DFT results

BaAt₃ in P2₁/m, monoclinic / r²SCAN+rVV10 / ΔHf -1.36 eV/atom
Hg3MoTe2F6 in C2/m / r²SCAN+U+rVV10 / ΔHf -1.70 eV/atom
Sr2InBiAs in P21/m / r²SCAN+rVV10 / ΔHf -0.96 eV/atom
K₃CeP₂S₈ in P2₁/c, monoclinic / r²SCAN+rVV10 / ΔHf -1.26 eV/atom